Q: What does r²SCAN give for HfTiN2 (space group C2/m)?
A: The lattice constant a is 10.28 Å, the lattice constant b is 3.107 Å, the lattice constant c is 5.411 Å, the density is 9.922 g/cm³, the mean distance to the nearest neighbour is 2.152 Å and the β of the conventional cell is 99.97 °.

Task: estimate the r²SCAN+D3(BJ) result for an atomically thin sheet of PbHgTe2 (180°-twisted bilayer, Te-on-Te stacking).
Answer: lattice constant a 4.547 Å, mean distance to the nearest neighbour 2.888 Å, height between the outermost atoms 14.81 Å and spacing of the two layers' centres 9.441 Å

Task: estimate the PBE+D3(BJ) result for an atomically thin sheet of BiSbTe3 (180°-twisted bilayer, Te-on-Sb stacking).
Answer: lattice constant a 4.297 Å, mean distance to the nearest neighbour 3.054 Å, height between the outermost atoms 17.77 Å and spacing of the two layers' centres 10.28 Å

Q: What does PBE+D3(BJ) give for an atomically thin sheet of InSbSeTe2?
A: The lattice constant a is 4.173 Å, the mean distance to the nearest neighbour is 2.930 Å and the height between the outermost atoms is 6.816 Å.

Task: estimate the PBE+D3(BJ) result for an atomically thin sheet of SnS2.
Answer: lattice constant a 3.664 Å, mean distance to the nearest neighbour 2.584 Å and height between the outermost atoms 2.968 Å

Task: estimate the PBE+D3(BJ) result for an atomically thin sheet of WSeTe (parallel-stacked bilayer with Te in the hollow position).
Answer: lattice constant a 3.395 Å, mean distance to the nearest neighbour 2.606 Å, height between the outermost atoms 10.14 Å and spacing of the two layers' centres 6.627 Å

Task: estimate the r²SCAN result for PbCdSeTe (space group R3m).
Answer: lattice constant a 4.329 Å, lattice constant c 21.20 Å, density 7.617 g/cm³, mean distance to the nearest neighbour 2.987 Å and mean distance from Te to its 6 nearest neighbours 3.130 Å

Task: estimate the r²SCAN result for Cu2In5Sn (space group P4mm).
Answer: lattice constant a 3.156 Å, lattice constant c 17.66 Å, density 7.739 g/cm³, mean distance to the nearest neighbour 2.908 Å and mean distance from Cu to its 12 nearest neighbours 2.936 Å

Task: estimate the PBE+D3(BJ) result for an atomically thin sheet of InGaSe2 (double layer, 180° relative rotation, Se facing a hollow of the other layer).
Answer: lattice constant a 3.896 Å, mean distance to the nearest neighbour 2.572 Å, height between the outermost atoms 13.22 Å and spacing of the two layers' centres 8.105 Å

Task: estimate the PBEsol result for MnFe3Pt2Ni2 (space group Amm2).
Answer: lattice constant a 3.717 Å, lattice constant b 7.327 Å, lattice constant c 7.266 Å, density 12.25 g/cm³, mean distance to the nearest neighbour 2.538 Å and mean distance from Ni to its 12 nearest neighbours 2.585 Å

Task: estimate the PBE+D3(BJ) result for an atomically thin sheet of BiSbSe2Te (180°-twisted bilayer, Se-on-Sb stacking).
Answer: lattice constant a 4.148 Å, mean distance to the nearest neighbour 2.901 Å, height between the outermost atoms 17.06 Å and spacing of the two layers' centres 9.822 Å

Task: estimate the PBE result for CoCuAl (space group P3m1).
Answer: lattice constant a 2.664 Å, lattice constant c 6.093 Å, density 6.629 g/cm³, mean distance to the nearest neighbour 2.498 Å and mean distance from Al to its 12 nearest neighbours 2.601 Å

Task: estimate the PBEsol result for ScInAlN3 (space group I4mm).
Answer: lattice constant a 3.153 Å, lattice constant c 13.14 Å, density 5.818 g/cm³, mean distance to the nearest neighbour 2.078 Å and mean distance from In to its 6 nearest neighbours 2.248 Å

Task: estimate the r²SCAN result for TaN (space group P-62m).
Answer: lattice constant a 5.210 Å, lattice constant c 2.913 Å, density 14.18 g/cm³, mean distance to the nearest neighbour 2.085 Å and mean distance from N to its 5 nearest neighbours 2.143 Å
Measurements on it find a = 5.191, c = 2.906 Å (ε, hexagonal) and a density of 14.1 g/cm³ (hexagonal, directly measured, not X-ray density).

Q: What does PBE+D3(BJ) give for an atomically thin sheet of HfSTe (180°-twisted bilayer, Te-on-Te stacking)?
A: The lattice constant a is 3.748 Å, the mean distance to the nearest neighbour is 2.653 Å, the height between the outermost atoms is 9.558 Å and the spacing of the two layers' centres is 6.325 Å.

Q: What does PBEsol give for SnSi2Ge3 (space group Imm2)?
A: The lattice constant a is 4.046 Å, the lattice constant b is 12.14 Å, the lattice constant c is 5.743 Å, the density is 4.624 g/cm³, the mean distance to the nearest neighbour is 2.436 Å and the mean distance from Sn to its 4 nearest neighbours is 2.617 Å.